formula	space group	theory	formation energy from the elements [eV/atom]
MnIr2Zn	Fm-3m	DFT-r2SCAN	-0.3
Hf₃CoGe₃	#12	DFT-r2SCAN	-0.7